First-principles data

Crystal; System; Theory; Remark; QTAIM charge of the reacting Mg atom in the transition state [e]; QTAIM charge of the reacting O atom in the transition state [e]; QTAIM charge of the reacting C atom in the transition state [e]; QTAIM charge of the reacting I atom in the transition state [e]
unpassivated MgO(100) surface; etch step CF3I(g) → CF3 (on 2 Mg and 1 O) + I (on 2 Mg) (CF3I breaking its C-I bond), 1.41 nm² cell; r2SCAN+rVV10; charges from the smooth valence density; 1.67; -1.32; 1.92; -0.36